Compound; Space group; Case; Theory; Remark; Result
GeSi6C; R3m; +1.6% uniaxial strain along [1-100]; r²SCAN; -; lowest optical phonon at the zone centre (negative if imaginary) 91.06 cm⁻¹
ZnPt2In; Pmm2; -; HSE; -; lowest optical phonon at the zone centre (negative if imaginary) 42.67 cm⁻¹
YNiLiSi2; I-4m2; -; MACE-MPA-0 (machine-learned potential); -; lowest optical phonon at the zone centre (negative if imaginary) 139.1 cm⁻¹
NbF4; I4/mmm; -; rVV10; -; lowest optical phonon at the zone centre (negative if imaginary) 95.54 cm⁻¹
MgCu2GeSe4; I-42m; -1.5% uniaxial strain along [001]; PET-OMat-S (machine-learned potential); without LO-TO splitting; top optical phonon 279 cm-1
MgRh2PdB; P4/mmm; -; HSE; -; volume 13.6 Å³/atom
ScNaSSe; R3m; -; r²SCAN-L; -; volume 23.7 Å³/atom
Ca4BiSe2I; I4/mmm; -; PET-OMAD-S (machine-learned potential); -; energy of formation -1.56 eV/atom
PtH2Br2; Cmmm; -; rVV10; -; lowest optical phonon at the zone centre (negative if imaginary) 87.51 cm⁻¹
BaPbWO6; P312; -; GGA-PBEsol; -; "elastic constant C33 74.71 GPa; elastic constant C44 26.27 GPa; Poisson's ratio (Hill average) 0.344; longitudinal speed of sound in a polycrystal 4.002 km/s; transverse speed of sound in a polycrystal 1.953 km/s; elastic Debye temperature 257.6 K"
KNbS2; P-6m2; -; WC; -; calculated band gap 0.78 eV
TiTaCN; P31m; -; HSEsol; -; density of states within about 0.4 eV of the Fermi level 0.278 states/eV per atom
NaLi2MoF6; R-3; -; HSE; -; largest spin moment on one atom 2.008 μB
TaIrSi; F-43m; -3% uniaxial strain along [111]; PET-MAD-S 1.6 (machine-learned potential); -; "energy relative to the unstrained cell 14.12 meV/atom; uniaxial stress, positive in tension -8.759 GPa"
In3GaTeSeS2; Pm; -; optB88-vdW; -; volume 26.9 Å³/atom
Mg2ZnCu3; R-3m; -; r²SCAN; -; "density of states within about 0.2 eV of the Fermi level 0.372 states/eV per atom; Drude plasma energy (mean over directions) 7.636 eV; Drude plasma energy (in the basal plane) 7.351 eV; Drude plasma energy (along c) 8.175 eV; resistivity times mean free path, ρλ (mean over directions) 8.441 10⁻¹⁶ Ω m²; resistivity times mean free path, ρλ (in the basal plane) 8.993 10⁻¹⁶ Ω m²"